First-principles data

Calculations on an O atom (bonded to 1 In and 3 Zn; 3.12 Å from the defect) (the lower in coupling of 2 such) at interstitial H (charge -1; as H on metal; nearest metals Zn at 1.6 Å, In at 2.1 Å, Ga at 2.7 Å, Zn at 2.8 Å and In at 3.2 Å) in amorphous In-Ga-Zn-O (In:Ga:Zn = 2:1:1) with HSE06 on r2SCAN geometries (remark: such values missed their lab check; a learned potential made the glass; usually not the lowest form at this charge) yield a ¹⁷O quadrupolar coupling constant C_Q of -2.73 MHz.
With r2SCAN+rVV10, we obtain for the Mo(110) surface carrying 10.7 adsorbed sulfur atoms per nm², with no termination before adsorption (0.84 nm² cell) a mean net atomic charge (Bader) before modification, surface Mo that gains 2 added S neighbours of -0.07 e, a q_Mo from Bader analysis, averaged over surface Mo with 2 bonded added S, after modification of 0.38 e, a ⟨d(Mo–Mo)⟩ of the intact back bonds before modification for surface Mo bonded to 2 of the added S atoms of 2.695 angstrom and an average backbond length to Mo after the modification for surface Mo bound to 2 of the added S (intact backbonds only) of 2.687 angstrom.
With HSE06 hybrid DFT, we obtain for AlN (wurtzite), Zn content 8.33% and Hf content 8.33% of cation sites (stress-free, one quasi-random Al40Zn4Hf4N48 cell) (remark: the same calculation in r2SCAN+rVV10 missed its lab check) a thickness coupling coefficient kt² of 8.8 %.
Calculations on Cl_O in amorphous In-Ga-Zn-O (In:Ga:Zn = 1:4:1) (charge +1, as a chloride ion, with Cl bonded to Ga at 2.19 Å, Ga at 2.58 Å, Zn at 2.67 Å) with r2SCAN meta-GGA (remark: a learned potential made the glass) yield a highest harmonic vibrational frequency of the defect atoms (host fixed) of 329 cm-1 and a net charge on that Cl (Bader partitioning) of -0.64 e.
With r2SCAN+rVV10, we obtain for an inhibitor layer of imidazole (bound by imidazole → C3H3N2* + ½ H2) on clean TiN(100) surface (1.78 nm² cell, 0.6 molecules per nm²) a van der Waals surface coverage of 0.15, a maximum opening diameter of 12.4 angstrom and a mean h_top of the molecules, measured from the surface of 3.2 angstrom.
Calculations on the gas-phase reaction BHF2 → BF2 + H with a collision-limit estimate on PBE0-D3(BJ) with Lindemann falloff (remark: not checked against measurements) yield a log10 of the upper-bound rate coefficient in s⁻¹ (300 °C, 100 Pa N2 buffer gas) of -27.3.
With HSE06 hybrid DFT, we obtain for a Co-for-In substitution in bixbyite In2O3 (charge 0, spin 2, on the In site with 6 O at a mean 2.18 Å, about S6 symmetry, nucleus: O with 1 Co at 2.06 Å and 3 In at 2.16 to 2.23 Å, 2.06 Å from the atom with the most spin, mean of 6 alike) a smallest-magnitude principal value of the ¹⁷O hyperfine tensor of -7.64 MHz, a ¹⁷O A-tensor eigenvalue of intermediate magnitude of -8.65 MHz, a ¹⁷O principal hyperfine coupling constant (largest in magnitude) of -21.0 MHz and a core-polarisation term of the isotropic ¹⁷O HFCC of 3.90 MHz.
With scalar-relativistic r2SCAN, we obtain for a pair of neutral Ca and Hg atoms in vacuum (lowest electronic state found) an energy of the next electron configuration found above the lowest at 2.8 Å separation of 0.45 eV, an energy of the next electron configuration found above the lowest at 3 Å separation of 0.64 eV and an energy of the next electron configuration found above the lowest at 3.25 Å separation of 0.84 eV.
Calculations on Al0.75Sc0.25N (wurtzite), Mg content 2.08% and Hf content 2.08% of cation sites (stress-free, one quasi-random Al34Sc12HfMgN48 cell) with DFT-LDA (remark: not checked against measurements) yield a lattice parameter a of 3.217 angstrom and a unit-cell edge c of 4.950 angstrom.
With r2SCAN+rVV10 with HSE06 band edges, we obtain for a B-for-Sb substitution in AlSb (in the growth that favours it most, with chemical potentials relative to the elements of -0.1 eV for B and -0.48 eV for Sb) (remark: not checked against measurements) an E_f(q = -2, EF = E_VBM) of 3.48 eV and a formation energy for EF in the middle of the band gap of 1.72 eV.
Calculations on the reaction SiH2Cl* → SiHCl* + H* on Cu(111) with optB88-vdW//rev-vdW-DF2 (remark: not checked against measurements) yield a ΔE_rxn (species adsorbed separately) of 0.10 eV.
With HSE06 ΔSCF on r2SCAN+rVV10 geometries, we obtain for an Al atom (in C2H6Al; bonded to 2 C, and to 2 O of the surface) of reacted AlHMe2 (split into C2H6Al (on O) and H (on Si)) on amorphous SiO2 with a surface OH density of 4.1 nm⁻² (coverage 0.69 per nm²) (remark: not checked against measurements; one small patch, and a learned potential made the glass; the surface is metastable, as it has a lower form; other products may be lower) a core-level Al 2p3/2 binding-energy shift (relative to Al bonded to H and 2 C in gaseous AlHMe2) of -0.63 eV.
With r2SCAN meta-GGA, we obtain for an H atom (of a hydroxyl; nearest O at 0.975 and 1.88 Å; its O has Zn at 2.12 Å (which has 4 O), In at 2.22 Å (6 O), In at 2.38 Å (4 O)) at interstitial H (charge -1; as a hydroxyl; nearest metals Zn at 2.7 Å, Ga at 2.7 Å, Zn at 2.7 Å, In at 2.8 Å and In at 3.0 Å) in amorphous In-Ga-Zn-O (In:Ga:Zn = 4:2:3) (remark: such values missed their lab check, which had only other elements; a learned potential made the glass; metals trap two of the electrons, and in HSE06 such forms are almost never as stable as charge +1; includes a lasting rearrangement of the glass) a ²H quadrupole coupling constant C_Q of 0.261 MHz and a quadrupolar asymmetry of 0.04.
Calculations on an O atom (bonded to 2 In and 1 Ga; 2.99 Å from the defect) at interstitial H (charge -1; as H on metal; nearest metals In at 1.7 Å, In at 3.1 Å, In at 3.2 Å, Ga at 3.4 Å and Ga at 3.5 Å) in amorphous In-Ga-Zn-O (In:Ga:Zn = 2:2:1) with r2SCAN meta-GGA (remark: not checked against measurements; a learned potential made the glass; usually not the lowest form at this charge; includes a lasting rearrangement of the glass; without the cell's charged background, about 0.2 eV higher per unit of positive charge; with the core hole its sign may differ) yield an initial-state ΔBE(O 1s) vs. the O mean in the defect-free film of -0.39 eV and a ΔEB(O 1s, initial state) with respect to the same site in the defect-free cell of 0.02 eV.
With r2SCAN meta-GGA, we obtain for the (31-43) twin boundary in hcp Ti (remark: not checked against measurements; r2SCAN puts another bulk phase lower; may depend on the cell's size; the boundary is a wide layer) a work of separation of the interface of 3.48 J/m².
With scalar-relativistic PBE0, we obtain for a pair of neutral Mg and Os atoms in vacuum (lowest electronic state found, classical scattering by the repulsive part of the potential, by centre-of-mass energy) (remark: not checked against measurements) a momentum-transport cross section for collisions at 100 eV of 3.76 Å², a momentum-transport cross section for collisions at 300 eV of 2.29 Å², a momentum-transport cross section for collisions at 1000 eV of 1.18 Å² and a momentum-transport cross section for collisions at 3000 eV of 0.592 Å².